Simulation summary

## SrCaGe4O10 (space group P1)
WC results
remark: doubtful: it includes the strain energy of another functional's geometry
energy of mixing from CaGe2O5 and SrGe2O5 in the P-1 structure: 1.500 meV/atom